Formula	Symmetry	System	Functional	Remark	Result
HfCoGe2	P4/nmm, #129	-	HSE06	-	compression modulus 145 GPa
ZnAl3AsTe4	P1, #1	-	PET-OMAD-S (machine-learned potential)	-	compression modulus 37 GPa
Li2Si3O7	Pbcm, #57	-0.8% uniaxial strain parallel to [100]	HSE06	-	conduction-band effective mass 0.54 mₑ
Mg3PN3	P63/mmc, #194	-	PBEsol	-	lowest q = 0 optical phonon frequency ν_opt (minus sign if imaginary) -425.6 cm-1
MnFe8Ni3	Pmmm, #47	-	r2SCAN	-	near-Fermi-level density of states (DOS, window half-width ≈ 0.4 eV) 0.648 states/eV per atom; spin polarization near the Fermi level -55.64 %; maximum local spin moment 3.531 μB
Ga2SiO5	Cmcm, #63	-	PBEsol	-	calculated band gap 3.20 eV
La2Zr2O7	Fd-3m, #227	-	LDA	-	conduction-band effective mass 0.93 mₑ
Pb3SnS2Se2	Pmm2, #25	-	MS2	doubtful: the gap is so narrow that the bands may be crossed or inverted	calculated Eg^dir 0.063 eV